KMgPO4 (#33); r2SCAN+rVV10 (remark: without LO-TO splitting); top optical phonon: 1138 cm-1
Mg2OsH6 (R-3); r2SCAN; volume: 8.2 Å³/atom